Crystal & Space group & Functional & Result \\
\hline
Cl$_{8}$SnSr$_{3}$ & I4/mmm, no. 139 & r2SCAN+rVV10 shifted to the HSE06 gap & refractive index extrapolated to infinite wavelength 1.84; high-frequency dielectric constant 3.40; refractive index at 589 nm 1.89; long-wavelength Δn 0.001; Δn(589 nm) 0.002; Abbe number 27 \\
O$_{4}$Ra$_{2}$U & Pbam, no. 55 & r2SCAN+U shifted to the HSE06 gap & refractive index extrapolated to infinite wavelength 2.05; high-frequency dielectric constant 4.22; refractive index at 589 nm 2.12; long-wavelength Δn 0.119; Δn(589 nm) 0.145; photon energy hν at the 1 per micron onset of direct absorption 1.59 eV \\
Ag3ReBr2F6 & C2/m & r2SCAN shifted to the HSE06 gap & refractive index extrapolated to infinite wavelength 1.93; high-frequency dielectric constant 3.73; refractive index at 589 nm 2.14; long-wavelength Δn 0.161; Δn(589 nm) 0.432; photon energy hν at the 1 per micron onset of direct absorption 1.50 eV \\
Cl$_{6}$KNpSn & P$\bar{3}$1c, no. 163 & r2SCAN+rVV10 shifted to the HSE06 gap & refractive index extrapolated to infinite wavelength 1.75; high-frequency dielectric constant 3.06; refractive index at 589 nm 1.78; long-wavelength Δn 0.072; Δn(589 nm) 0.082; Abbe number 32 \\
MoSe$_{4}$Te$_{4}$W$_{3}$ & P3m1, no. 156 & r2SCAN+rVV10 shifted to the HSE06 gap & refractive index extrapolated to infinite wavelength 3.72; high-frequency dielectric constant 13.8; refractive index at 589 nm 4.35; long-wavelength Δn 0.762; Δn(589 nm) 1.078; photon energy hν at the 1 per micron onset of direct absorption 1.55 eV \\
Cl$_{8}$Ga$_{2}$KU & P2/m, no. 10 & r2SCAN+rVV10 shifted to the HSE06 gap & refractive index extrapolated to infinite wavelength 1.98; high-frequency dielectric constant 3.93; refractive index at 589 nm 1.62; long-wavelength Δn 0.081; Δn(589 nm) 0.339; photon energy hν at the 1 per micron onset of direct absorption 1.58 eV \\
BiAlO3 & Pnma & r2SCAN shifted to the HSE06 gap+SOC & refractive index extrapolated to infinite wavelength 2.51; high-frequency dielectric constant 6.28; refractive index at 589 nm 2.66; long-wavelength Δn 0.037; Δn(589 nm) 0.057; Abbe number 12 \\
Na3Ac2BiS6 & C2/m & r2SCAN shifted to the HSE06 gap+SOC & refractive index extrapolated to infinite wavelength 2.42; high-frequency dielectric constant 5.84; refractive index at 589 nm 2.62; long-wavelength Δn 0.127; Δn(589 nm) 0.166; Abbe number 7.5 \\
I$_{6}$Na$_{2}$Tc & R$\bar{3}$, no. 148 & r2SCAN+rVV10 shifted to the HSE06 gap & refractive index extrapolated to infinite wavelength 2.39; high-frequency dielectric constant 5.70; refractive index at 589 nm 3.26; long-wavelength Δn 0.067; Δn(589 nm) 0.365; photon energy hν at the 1 per micron onset of direct absorption 1.97 eV \\
As$_{2}$Ga$_{2}$K$_{2}$O & C2/m, no. 12 & r2SCAN shifted to the HSE06 gap & refractive index extrapolated to infinite wavelength 2.57; high-frequency dielectric constant 6.60; refractive index at 589 nm 2.97; long-wavelength Δn 0.526; Δn(589 nm) 0.885; photon energy hν at the 1 per micron onset of direct absorption 2.11 eV \\
C$_{6}$H$_{12}$N$_{2}$O$_{8}$ & P2$_{1}$/c, no. 14 & r2SCAN+rVV10 shifted to the HSE06 gap & refractive index extrapolated to infinite wavelength 1.55; high-frequency dielectric constant 2.40; refractive index at 589 nm 1.56; long-wavelength Δn 0.078; Δn(589 nm) 0.082; Abbe number 60 \\
Cu2ZnO4 & I41/amd & r2SCAN shifted to the HSE06 gap & refractive index extrapolated to infinite wavelength 2.46; high-frequency dielectric constant 6.03; refractive index at 589 nm 2.74; long-wavelength Δn 0.722; Δn(589 nm) 0.807; photon energy hν at the 1 per micron onset of direct absorption 2.47 eV \\
As$_{2}$FeO & Pmc2$_{1}$, no. 26 & r2SCAN+rVV10 shifted to the HSE06 gap & refractive index extrapolated to infinite wavelength 2.93; high-frequency dielectric constant 8.56; refractive index at 589 nm 3.49; long-wavelength Δn 0.316; Δn(589 nm) 0.676; photon energy hν at the 1 per micron onset of direct absorption 1.80 eV \\
antiperovskite Ca3PbO & Pm-3m & r2SCAN shifted to the HSE06 gap & refractive index extrapolated to infinite wavelength 4.00; high-frequency dielectric constant 16.0; refractive index at 589 nm 3.40; photon energy hν at the 1 per micron onset of direct absorption 0.41 eV; theoretical onset–gap separation (E$_{onset}$ − E$_{gap}$) 0.00 eV; photon energy hν at the 10 per micron onset of direct absorption 1.10 eV \\
Mg$_{2}$PaSe$_{6}$Tl$_{3}$ & C2/m, no. 12 & r2SCAN+rVV10 shifted to the HSE06 gap & refractive index extrapolated to infinite wavelength 2.80; high-frequency dielectric constant 7.82; refractive index at 589 nm 3.11; long-wavelength Δn 0.190; Δn(589 nm) 0.252; photon energy hν at the 1 per micron onset of direct absorption 2.60 eV \\
F$_{8}$Rb$_{3}$U & I4/mmm, no. 139 & r2SCAN+U shifted to the HSE06 gap & refractive index extrapolated to infinite wavelength 1.49; high-frequency dielectric constant 2.23; refractive index at 589 nm 1.51; long-wavelength Δn 0.009; Δn(589 nm) 0.010; Abbe number 54 \\
MnO$_{6}$PtSb & C2/c, no. 15 & r2SCAN+U shifted to the HSE06 gap & refractive index extrapolated to infinite wavelength 2.61; high-frequency dielectric constant 6.79; refractive index at 589 nm 3.06; long-wavelength Δn 0.255; Δn(589 nm) 0.973; photon energy hν at the 1 per micron onset of direct absorption 1.59 eV \\
Cs$_{2}$F$_{2}$H$_{2}$Sr & I4/mmm, no. 139 & r2SCAN+rVV10 shifted to the HSE06 gap & refractive index extrapolated to infinite wavelength 1.60; high-frequency dielectric constant 2.57; refractive index at 589 nm 1.63; long-wavelength Δn 0.008; Δn(589 nm) 0.009; Abbe number 34 \\
Cl$_{4}$GeKLi & P2$_{1}$/m, no. 11 & r2SCAN+rVV10 shifted to the HSE06 gap & refractive index extrapolated to infinite wavelength 1.81; high-frequency dielectric constant 3.28; refractive index at 589 nm 1.86; long-wavelength Δn 0.082; Δn(589 nm) 0.106; Abbe number 24 \\
K$_{2}$PbS$_{4}$U & P2/m, no. 10 & r2SCAN+rVV10 shifted to the HSE06 gap & refractive index extrapolated to infinite wavelength 2.25; high-frequency dielectric constant 5.06; refractive index at 589 nm 2.36; long-wavelength Δn 0.200; Δn(589 nm) 0.272; photon energy hν at the 1 per micron onset of direct absorption 2.71 eV \\
Ca$_{2}$Hf$_{3}$S$_{8}$ & C2/m, no. 12 & r2SCAN shifted to the HSE06 gap & refractive index extrapolated to infinite wavelength 2.48; high-frequency dielectric constant 6.13; refractive index at 589 nm 2.68; long-wavelength Δn 0.106; Δn(589 nm) 0.160; photon energy hν at the 1 per micron onset of direct absorption 2.68 eV \\
K$_{2}$Sc$_{2}$Se$_{6}$Zr & C2/m, no. 12 & r2SCAN+rVV10 shifted to the HSE06 gap & refractive index extrapolated to infinite wavelength 2.51; high-frequency dielectric constant 6.30; refractive index at 589 nm 2.84; long-wavelength Δn 0.296; Δn(589 nm) 0.532; photon energy hν at the 1 per micron onset of direct absorption 2.57 eV \\
Bi$_{2}$O$_{21}$S$_{6}$ & P$\bar{1}$, no. 2 & r2SCAN shifted to the HSE06 gap & refractive index extrapolated to infinite wavelength 1.73; high-frequency dielectric constant 3.00; refractive index at 589 nm 1.75; long-wavelength Δn 0.028; Δn(589 nm) 0.030; Abbe number 48 \\
C$_{12}$H$_{15}$ClO$_{3}$ & P2$_{1}$, no. 4 & r2SCAN+rVV10 shifted to the HSE06 gap & refractive index extrapolated to infinite wavelength 1.67; high-frequency dielectric constant 2.78; refractive index at 589 nm 1.68; long-wavelength Δn 0.045; Δn(589 nm) 0.047; Abbe number 57 \\